## NiZr/amorphous HfO2 interface
r2SCAN results
remark: a learned potential made the glass
vacuum work function of the electrode cleaved from the insulator: 3.384 eV
unrelaxed work of separation: 3.513 J m⁻²

## NiSi2 (110) [Fm-3m]/In4Sn3O12 (100) [P-1] stack
r2SCAN+rVV10 results
remark: this method failed a lab check: work of separation
separation work: 1.34 J m⁻²

## NbNi3/In2AsP (110) interface
r2SCAN results
energy per unit interface area: 0.60 J m⁻²

## SrVO3/3C-SiC (001) interface
r2SCAN results
energy per unit interface area: -1.25 J m⁻²